rev-vdW-DF2 run on loss of one H atom from adsorbed C2H5 to the Ru(0001) surface, leaving CH3CH* and H* finished: C-H distance in the transition state (breaking bond) = 1.54 Å, magnitude of the transition state's imaginary frequency (rigid slab) = 762 cm-1, net Bader charge on the adsorbate in the transition state = -0.33 e, zero-point correction to the forward barrier = -0.13 eV